Calculated properties

crystal  symmetry  functional  bulk elastic modulus [GPa]
Hf-Ag-Ni-Al compound HfAgNiAl  No. 186  DFT (PBEsol)  148
MoGeSi  No. 22  SevenNet-l3i5 (machine-learned potential)  170